DFT results

compound; symmetry; method; remark; energy relative to the R3m phase [meV per atom]
4H-SiC; P6₃mc; PBE+rVV10L; doubtful: it includes the strain energy of another functional's geometry; -0.14